Computed values

We ran hybrid DFT (HSE06) on the (100) surface of Mg3PdCu in Cmcm (4.5 Å film) (remark: doubtful: it includes the strain energy of another functional's geometry) and found that its surface energy per unit area is 0.96 J/m².

When the (100) surface of In2Al3N5 in C2 (14.6 Å film) is calculated with N12 (remark: doubtful: it includes the strain energy of another functional's geometry), the surface energy per unit area is 2.53 J/m².

We ran DFT (PBEsol) on the (001) surface of Ca4In2O in I41/amd, no. 141 (film 20.5 angstroms in thickness) and found that its surface energy per unit area is 0.80 J/m².

When the (100) surface of LaPdGeN in P4/nmm (7.9 Å film) is calculated with vdW-DF-cx (remark: doubtful: it includes the strain energy of another functional's geometry), the surface energy per unit area is 1.31 J/m².

When the (110) surface of Ca3SnSe4 in P4/mmm (5.9 Å film) is calculated with hybrid DFT (HSE06), the surface energy per unit area is 0.30 J/m².

When the (11-20) surface of TaVN in P3m1, no. 156 (film 7.5 angstroms in thickness) is calculated with r²SCAN+SOC (remark: doubtful: it includes the strain energy of another functional's geometry), the surface energy per unit area is 2.97 J/m².

We ran hybrid DFT (HSE06) on the (101) surface of Hf4CuP in P4/mcc, no. 124 (film 8.1 angstroms in thickness) (remark: doubtful: it includes the strain energy of another functional's geometry) and found that its surface energy per unit area is 1.89 J/m².

When the (11-20) surface of In3GaP2Sb2 in R3m, no. 160 (film 10.8 angstroms in thickness) is calculated with DFT (PBEsol), the surface energy per unit area is 0.51 J/m².

When the (001) surface of SrPdIn in Pnma (12.7 Å film) is calculated with vdW-DF-cx (remark: doubtful: it includes the strain energy of another functional's geometry), the surface energy per unit area is 1.13 J/m².

We ran DFT (r2SCAN) on the (010) surface of HgZn3SSe3 in Cm (8.0 Å film) and found that its surface energy per unit area is 0.34 J/m².

When the (110) surface of ZrRuNiIn in F-43m, no. 216 (film 9.0 angstroms in thickness) is calculated with DFT (PBEsol), the surface energy per unit area is 1.67 J/m².

We ran DFT (r2SCAN) on the (100) surface of RhNiCu2 in I-4m2, no. 119 (film 7.3 angstroms in thickness) (remark: doubtful) and found that its surface energy per unit area is 2.07 J/m².

When the (010) surface of Zr2IrZn in P21/m, no. 11 (film 8.6 angstroms in thickness) is calculated with optB88-vdW (remark: doubtful: it includes the strain energy of another functional's geometry), the surface energy per unit area is 2.09 J/m².

We ran SG4 on the (100) surface of CuGa2AsSe2 in Cmc21, no. 36 (film 11.9 angstroms in thickness) (remark: doubtful: it includes the strain energy of another functional's geometry) and found that its surface energy per unit area is 0.25 J/m².

We ran DFT (r2SCAN) on the (11-20) surface of Y4CuZn2Ga in R-3m (7.4 Å film) and found that its surface energy per unit area is 1.13 J/m².

We ran DFT (r2SCAN) on the (101) surface of VSn2 in I4/mcm, no. 140 (film 8.3 angstroms in thickness) and found that its surface energy per unit area is 0.92 J/m².

We ran hybrid DFT (HSE06) on the (11-20) surface of CsZnInCl6 in P312, no. 149 (film 6.5 angstroms in thickness) and found that its surface energy per unit area is 0.04 J/m².

When the (10-10) surface of BaSr2Ag6 in P6/mmm (14.2 Å film) is calculated with DFT (PBEsol), the surface energy per unit area is 0.77 J/m².

We ran DFT-LDA on the (100) surface of Ag2CuInS4 in I-4 (11.2 Å film) (remark: doubtful: it includes the strain energy of another functional's geometry) and found that its surface energy per unit area is 0.57 J/m².

When the (11-20) surface of PtPd5 in P-6m2, no. 187 (film 4.1 angstroms in thickness) is calculated with PET-OMAD-S (machine-learned potential), the surface energy per unit area is 1.91 J/m².

When the (001) surface of Mg2GaAl2 in P2/m, no. 10 (film 13.8 angstroms in thickness) is calculated with DFT-LDA (remark: doubtful: it includes the strain energy of another functional's geometry), the surface energy per unit area is 1.11 J/m².

We ran hybrid DFT (HSE06) on the (110) surface of V3W6Cr2 in C2/m, no. 12 (film 8.5 angstroms in thickness) (remark: doubtful: it includes the strain energy of another functional's geometry) and found that its surface energy per unit area is 3.69 J/m².

When the (10-11) surface of YSi2 in P6/mmm, no. 191 (film 15.7 angstroms in thickness) is calculated with HISS (remark: doubtful: it includes the strain energy of another functional's geometry), the surface energy per unit area is 0.60 J/m².

We ran HISS on the (100) surface of V4Al3 in I4/mmm, no. 139 (film 4.7 angstroms in thickness) (remark: doubtful: it includes the strain energy of another functional's geometry) and found that its surface energy per unit area is 2.46 J/m².